Computed values

formula; space group; functional; result; experimental value
CrBr2; C2/m; r²SCAN+rVV10; "density-of-states mass of the electrons 4.59 mₑ; electron mass in the lightest direction 0.78 mₑ; electrons' distance to the next band at their edge 2.02 eV; density-of-states mass of the holes 5.04 mₑ; hole mass in the lightest direction 1.32 mₑ; hole mass in the heaviest direction 10.52 mₑ"; -
Tl2FeIF4; Amm2; DFT-r2SCAN; "density-of-states mass of the electrons 23.15 mₑ; electron mass in the lightest direction 39.29 mₑ; electrons' distance to the next band at their edge 0.25 eV; density-of-states mass of the holes 2.05 mₑ; hole mass in the lightest direction 0.28 mₑ; holes' distance to the next band at their edge 0.14 eV"; -
trigonal CuI; No. 164; DFT-r2SCAN; "density-of-states mass of the electrons 0.26 mₑ; electron mass in the lightest direction 0.19 mₑ; electron mass in the heaviest direction 0.32 mₑ; electrons' distance to the next band at their edge 1.50 eV; density-of-states mass of the holes 4.16 mₑ; hole mass in the lightest direction 2.22 mₑ"; "CuI (γ, F-43m): hole mass = 1.4 m_e; CuI (γ, zincblende, F-43m): electron mass = 0.3 m_e"
tetragonal PaNS; No. 129; r²SCAN+D4; "density-of-states mass of the electrons 0.91 mₑ; electrons' least distance to the next band, among the states near their edge 0.56 eV; electron mass in the lightest direction 0.70 mₑ; electron mass in the heaviest direction 1.71 mₑ; electrons' distance to the next band at their edge 0.66 eV; density-of-states mass of the holes 0.47 mₑ"; -
orthorhombic Rb2P2S6; No. 71; r²SCAN+rVV10; "density-of-states mass of the electrons 1.97 mₑ; electron mass in the lightest direction 0.61 mₑ; electron mass in the heaviest direction 2.82 mₑ; electrons' distance to the next band at their edge 1.22 eV; density-of-states mass of the holes 3.35 mₑ; hole mass in the lightest direction 0.60 mₑ"; -
orthorhombic VOBr; No. 59; r²SCAN+rVV10; "density-of-states mass of the electrons 7.20 mₑ; electron mass in the lightest direction 1.73 mₑ; electron mass in the heaviest direction 41.76 mₑ; electrons' distance to the next band at their edge 0.15 eV; density-of-states mass of the holes 11.03 mₑ; hole mass in the lightest direction 4.75 mₑ"; -
tetragonal KCrThS4; No. 107; r²SCAN+rVV10; "density-of-states mass of the electrons 0.57 mₑ; electron mass in the lightest direction 0.23 mₑ; electron mass in the heaviest direction 24.64 mₑ; electrons' distance to the next band at their edge 0.14 eV; density-of-states mass of the holes 2.20 mₑ; hole mass in the lightest direction 0.45 mₑ"; -
monoclinic NbSe2I2; No. 12; DFT-r2SCAN; "density-of-states mass of the electrons 3.71 mₑ; electron mass in the lightest direction 0.61 mₑ; electron mass in the heaviest direction 3.89 mₑ; electrons' distance to the next band at their edge 0.75 eV; density-of-states mass of the holes 3.43 mₑ; hole mass in the lightest direction 1.35 mₑ"; -
tetragonal Ba4Sb2O; No. 107; DFT-r2SCAN; "density-of-states mass of the electrons 0.31 mₑ; electron mass in the lightest direction 0.20 mₑ; electron mass in the heaviest direction 0.88 mₑ; electrons' distance to the next band at their edge 0.40 eV; density-of-states mass of the holes 0.95 mₑ; hole mass in the lightest direction 0.27 mₑ"; -
orthorhombic Cd3(BO3)2; No. 58; DFT-r2SCAN; "density-of-states mass of the electrons 0.38 mₑ; electron mass in the lightest direction 0.37 mₑ; electron mass in the heaviest direction 0.40 mₑ; electrons' distance to the next band at their edge 2.14 eV; density-of-states mass of the holes 1.77 mₑ; hole mass in the lightest direction 0.81 mₑ"; -
monoclinic In3ICl2; No. 11; r²SCAN+rVV10; "density-of-states mass of the electrons 0.60 mₑ; electron mass in the lightest direction 0.30 mₑ; electron mass in the heaviest direction 0.39 mₑ; electrons' distance to the next band at their edge 1.24 eV; density-of-states mass of the holes 0.68 mₑ; hole mass in the lightest direction 0.17 mₑ"; -
monoclinic LiPSe2; No. 9; DFT-r2SCAN; "density-of-states mass of the electrons 1.22 mₑ; electron mass in the lightest direction 0.19 mₑ; electron mass in the heaviest direction 5.95 mₑ; electrons' distance to the next band at their edge 1.76 eV; density-of-states mass of the holes 1.90 mₑ; hole mass in the lightest direction 0.64 mₑ"; -
orthorhombic La2MgO4; No. 64; r²SCAN+rVV10; "density-of-states mass of the electrons 0.97 mₑ; electron mass in the lightest direction 0.65 mₑ; electron mass in the heaviest direction 1.65 mₑ; electrons' distance to the next band at their edge 0.92 eV; density-of-states mass of the holes 5.17 mₑ; hole mass in the lightest direction 1.40 mₑ"; -
monoclinic Sr2ThMn2As4; No. 12; DFT-r2SCAN; "density-of-states mass of the electrons 0.56 mₑ; electron mass in the lightest direction 0.25 mₑ; electron mass in the heaviest direction 2.55 mₑ; electrons' distance to the next band at their edge 0.81 eV; density-of-states mass of the holes 1.08 mₑ; hole mass in the lightest direction 0.27 mₑ"; -
tetragonal Ac2ZnO4; No. 129; DFT-r2SCAN; "density-of-states mass of the electrons 0.71 mₑ; electron mass in the lightest direction 0.36 mₑ; electron mass in the heaviest direction 7.27 mₑ; electrons' distance to the next band at their edge 0.55 eV; density-of-states mass of the holes 2.29 mₑ; hole mass in the lightest direction 0.53 mₑ"; -
tetragonal MgIn2Te4; No. 121; r²SCAN+rVV10; "density-of-states mass of the electrons 0.16 mₑ; electron mass in the lightest direction 0.14 mₑ; electron mass in the heaviest direction 0.21 mₑ; electrons' distance to the next band at their edge 1.35 eV; density-of-states mass of the holes 1.51 mₑ; hole mass in the lightest direction 0.51 mₑ"; -
CaHI; P4/nmm; DFT-r2SCAN; "density-of-states mass of the electrons 0.85 mₑ; electron mass in the lightest direction 0.45 mₑ; electron mass in the heaviest direction 0.59 mₑ; electrons' distance to the next band at their edge 0.00 eV; density-of-states mass of the holes 1.11 mₑ; hole mass in the lightest direction 0.32 mₑ"; -
YAgSe2; P212121; DFT-r2SCAN; "density-of-states mass of the electrons 1.61 mₑ; electron mass in the lightest direction 0.48 mₑ; electron mass in the heaviest direction 3.56 mₑ; electrons' distance to the next band at their edge 0.02 eV; density-of-states mass of the holes 0.61 mₑ; hole mass in the lightest direction 0.47 mₑ"; -
trigonal Ca2PtTe2Cl4; No. 164; DFT-r2SCAN; "density-of-states mass of the electrons 4.67 mₑ; electron mass in the lightest direction 0.38 mₑ; electrons' distance to the next band at their edge 1.11 eV; density-of-states mass of the holes in r2SCAN 3.60 mₑ; hole mass in the lightest direction 0.81 mₑ; holes' distance to the next band at their edge 0.00 eV"; -
trigonal LiAlP2Se6; No. 149; DFT-r2SCAN; "density-of-states mass of the electrons 1.61 mₑ; electron mass in the lightest direction 0.57 mₑ; electron mass in the heaviest direction 2.20 mₑ; electrons' distance to the next band at their edge 0.09 eV; density-of-states mass of the holes 2.74 mₑ; hole mass in the lightest direction 1.06 mₑ"; -
tetragonal MgZrNi2Bi2; No. 122; r²SCAN+rVV10; "density-of-states mass of the electrons 2.03 mₑ; electron mass in the lightest direction 0.54 mₑ; electron mass in the heaviest direction 3.68 mₑ; electrons' distance to the next band at their edge 0.14 eV; density-of-states mass of the holes 0.33 mₑ; hole mass in the lightest direction 0.24 mₑ"; -
monoclinic Li2LaSiN3; No. 12; DFT-r2SCAN; "density-of-states mass of the electrons 2.02 mₑ; electron mass in the lightest direction 0.36 mₑ; electron mass in the heaviest direction 28.81 mₑ; electrons' distance to the next band at their edge 0.70 eV; density-of-states mass of the holes 1.34 mₑ; hole mass in the lightest direction 0.64 mₑ"; -
trigonal SrMg5Sb4; No. 164; r²SCAN+rVV10; "density-of-states mass of the electrons 1.40 mₑ; electron mass in the lightest direction 0.24 mₑ; electron mass in the heaviest direction 1.03 mₑ; electrons' distance to the next band at their edge 0.70 eV; density-of-states mass of the holes 0.45 mₑ; hole mass in the lightest direction 0.14 mₑ"; -
Ga2AsSeCl; Pmn21; DFT-r2SCAN; "density-of-states mass of the electrons 0.23 mₑ; electron mass in the lightest direction 0.15 mₑ; electron mass in the heaviest direction 0.36 mₑ; electrons' distance to the next band at their edge 0.68 eV; density-of-states mass of the holes 1.01 mₑ; hole mass in the lightest direction 0.13 mₑ"; -
beta-LiGaO2; -; DFT-r2SCAN; "density-of-states mass of the electrons 0.42 mₑ; electron mass in the lightest direction 0.41 mₑ; electron mass in the heaviest direction 0.45 mₑ; electrons' distance to the next band at their edge 3.42 eV; density-of-states mass of the holes 2.44 mₑ; hole mass in the lightest direction 0.94 mₑ"; -
hexagonal NaSnSb; No. 186; r²SCAN+rVV10; "density-of-states mass of the electrons 0.78 mₑ; electron mass in the lightest direction 0.21 mₑ; electron mass in the heaviest direction 0.31 mₑ; electrons' distance to the next band at their edge 1.33 eV; density-of-states mass of the holes 2.75 mₑ; hole mass in the lightest direction 0.14 mₑ"; -
orthorhombic SrZnO2; No. 62; DFT-r2SCAN; "density-of-states mass of the electrons 0.344 mₑ; electron mass in the lightest direction 0.31 mₑ; electron mass in the heaviest direction 0.392 mₑ; electrons' distance to the next band at their edge 1.68 eV; density-of-states mass of the holes 7.079 mₑ; hole mass in the lightest direction 0.841 mₑ"; -
orthorhombic GeTe; No. 62; r²SCAN+D4; "density-of-states mass of the electrons 0.82 mₑ; electrons' least distance to the next band, among the states near their edge 1.27 eV; electron mass in the lightest direction 0.09 mₑ; electron mass in the heaviest direction 2.00 mₑ; electrons' distance to the next band at their edge 1.93 eV; density-of-states mass of the holes 0.57 mₑ"; -
rhombohedral BaSnN2; No. 166; DFT-r2SCAN; "density-of-states mass of the electrons 1.15 mₑ; electron mass in the lightest direction 0.44 mₑ; electron mass in the heaviest direction 0.61 mₑ; electrons' distance to the next band at their edge 1.93 eV; density-of-states mass of the holes 7.85 mₑ; hole mass in the lightest direction 0.50 mₑ"; -
cubic double perovskite Cs2BiInBr6; -; r²SCAN+rVV10; "density-of-states mass of the electrons 0.85 mₑ; electron mass in the lightest direction 0.29 mₑ; electron mass in the heaviest direction 0.29 mₑ; electrons' distance to the next band at their edge 0.00 eV; density-of-states mass of the holes 0.06 mₑ; hole mass in the lightest direction 0.06 mₑ"; -
tetragonal CsSn2I4Br; No. 140; r²SCAN+rVV10; "density-of-states mass of the electrons 1.08 mₑ; electron mass in the lightest direction 0.33 mₑ; electron mass in the heaviest direction 45.9 mₑ; electrons' distance to the next band at their edge 0.31 eV; density-of-states mass of the holes 5.15 mₑ; hole mass in the lightest direction 1.27 mₑ"; -
Tl2MnVCl6; Fm-3m; r²SCAN+U+rVV10; "density-of-states mass of the electrons 1.01 mₑ; electrons' least distance to the next band, among the states near their edge 0.18 eV; electron mass in the lightest direction 0.79 mₑ; electron mass in the heaviest direction 0.79 mₑ; electrons' distance to the next band at their edge 0.18 eV; density-of-states mass of the holes 10.04 mₑ"; -